Computed values

1. Ca2Sr (P4/nmm, #129): DFT (r2SCAN) cell volume per atom 47 Å³/atom
2. ThRbSe2F (P21/m, #11): r2SCAN+rVV10 cell volume per atom 31 Å³/atom
3. Cu2CeLa3O8 (P4mm, #99): r2SCAN+U cell volume per atom 14 Å³/atom
4. In2ZnRhBa (P4/mmm, #123): DFT (r2SCAN) cell volume per atom 26 Å³/atom